Simulation summary

Formula & Space group & Case & Method & Density of states within about 0.2 eV of the Fermi level [states/eV per atom] & Spin polarisation near the Fermi level [%] & Largest spin moment on one atom [μB] \\
\hline
monoclinic FeCo$_{2}$(110) slab & C2/m, #12 & 3.4 Å thick layer & DFT-PBEsol & 0.953 & -69.04 & 2.936 \\